First-principles data

The (110) surface plane of CsCl-type BaSe (terminated by BaSe over BaSe) was studied in r²SCAN+rVV10, where its computed surface bandgap Eg equals 1.16 eV.
Within r²SCAN, the (11-20) surface of Er3CuSnS7 (space group P63) (ending in half a plane of Cu2Sn2S2 over ErS2) (remark: 4f levels left out) is found to have a computed surface bandgap Eg of 1.38 eV.
Within r²SCAN+rVV10, the (101) surface plane of Ba2HfS4 (space group I4/mmm, No. 139) (terminated by half a plane of S over Ba) is found to have a computed surface bandgap Eg of 1.14 eV.
The (10-1) surface plane of ScRhO3 (space group P21/c, No. 14) (terminated by half a plane of O over Sc) was studied in r²SCAN, where its computed surface bandgap Eg equals 0.25 eV.